the second transition state in the aqueous cleavage of the Ge-N bond of GeF3-NH2 (a cluster model of the oxidised surface of a nitride of Ge) by H3PO4, 3 further explicit waters, etchant at 1 mol/L, associative path; at this point: Ge-O forms; ωB97M-V/SMD//B3LYP-D4; Ge-N Wiberg bond order (bond to the leaving group) 0.55; intrinsic atomic orbital charge on the central Ge 1.87 e; intrinsic atomic orbital charge on the leaving N -0.75 e; Ge-O Wiberg bond order (forming bond) 0.04